Electrons in the conduction band of Sn₂OF₂ (C2/m) was studied in r2SCAN + SOC, where its highest power factor over relaxation time (with a coefficient of at least 100 microvolt per K, 300 K) equals 8.1 ×10¹⁰ W/(m K² s).
Zn₂Ni₃O₈ (C2/m) (at 600 K) was studied in r2SCAN+U, where its lattice thermal conductivity (a) equals 5.8 W/(m K), its lattice thermal conductivity (b) equals 8.0 W/(m K) and its lattice thermal conductivity (c) equals 9.8 W/(m K).
Within HSE, SrPtF₆ (P3̄1c) is found to have an electronic permittivity of 2.28, a refractive index of 1.51, a birefringence of 0.029, a reflectance below the gap of 0.041 and an electronic polarisability of 8.98 Å³ per formula unit.
Holes in Ba4SnF10 (I4/m) was studied in HSE06 + SOC (remark: The holes are so heavy that they may hop rather than move in bands, which the calculation assumes), where its Seebeck coefficient at 600 K (doping 1e+18 per cm³) equals 768 μV/K, its Seebeck coefficient at 600 K (doping 1e+19 per cm³) equals 569 μV/K, its Seebeck coefficient at 600 K (doping 1e+20 per cm³) equals 370 μV/K and its Seebeck coefficient at 600 K (doping 1e+21 per cm³) equals 161 μV/K.
AcOCl (actinium oxychloride) (P4/nmm) was studied in r²SCAN, where its vibrational free energy (50 K) equals 38 meV/atom, its vibrational free energy (100 K) equals 34 meV/atom, its vibrational free energy (200 K) equals 16 meV/atom, its vibrational free energy (298 K) equals -12 meV/atom, its vibrational free energy (600 K) equals -138 meV/atom and its vibrational free energy (1000 K) equals -365 meV/atom.
Within r2SCAN+rVV10, GeSeS (Pmm2) (at 300 K) is found to have a frequency below which heat is carried (50%) of 59 cm-1 and a frequency below which heat is carried (90%) of 129 cm-1.
CeRu4P12 (Im-3) was studied in r²SCAN, where its volume equals 15.4 Å³ per atom.
SrGa₁₂O₁₉ (strontium hexagallate) (P6₃/mmc) was studied in r²SCAN, where its mean electronic permittivity equals 3.88.
Within r²SCAN, Th2PON (P3m1) (at 600 K) is found to have a lattice thermal conductivity within one 100 nm grain (a) of 4.7 W/(m K), a lattice thermal conductivity within one 100 nm grain (b) of 4.7 W/(m K) and a lattice thermal conductivity within one 100 nm grain (c) of 3.2 W/(m K).
Within HSE06 + SOC, CuSi₂P₃ (Imm2) is found to have a undoped conductivity over relaxation time (c, 300 K) of 0.0037 ×10¹⁸ per Ω m s, a undoped conductivity over relaxation time (c, 600 K) of 0.16 ×10¹⁸ per Ω m s and a undoped conductivity over relaxation time (c, 900 K) of 0.84 ×10¹⁸ per Ω m s.
Within r2SCAN+rVV10, LiBaP (P6₃/mmc) is found to have a rms displacement along one axis at 298 K (Li) of 0.133 Å, a rms displacement along one axis at 298 K (Ba) of 0.106 Å and a rms displacement along one axis at 298 K (P) of 0.100 Å.
Na2UO2Se2 (C2/m) was studied in r²SCAN, where its mean phonon frequency (Na) equals 128 cm-1, its mean phonon frequency (U) equals 133 cm-1, its mean phonon frequency (O) equals 395 cm-1 and its mean phonon frequency (Se) equals 122 cm-1.
Within r²SCAN, La₃BiO₄Se₃ (Amm2) (remark: without LO-TO splitting) is found to have a top optical phonon of 441 cm⁻¹.
Within HSE06 + SOC, p-type transport in Y₂(CN₂)₃ (yttrium carbodiimide) (C2/m) is found to have a Seebeck coefficient at 900 K (doping 1e+18 per cm³) of 754 μV/K, a Seebeck coefficient at 900 K (doping 1e+19 per cm³) of 556 μV/K, a Seebeck coefficient at 900 K (doping 1e+20 per cm³) of 359 μV/K and a Seebeck coefficient at 900 K (doping 1e+21 per cm³) of 171 μV/K.
NaSmS2 (R-3m) (at 300 K) was studied in r²SCAN, where its frequency below which heat is carried in 100 nm grains (50%) equals 76 cm-1 and its frequency below which heat is carried in 100 nm grains (90%) equals 145 cm-1.
Within r²SCAN, Ca₂TaN₃ (Cmc2₁) is found to have a highest phonon frequency of 858 cm-1, a mean phonon frequency of 356 cm-1, a Debye temperature of the mean phonon frequency of 683 K, a widest phonon gap of 50 cm-1, a zero point energy of 66.3 meV/atom and an isochoric specific heat at 298 K of 0.379 J/(g K).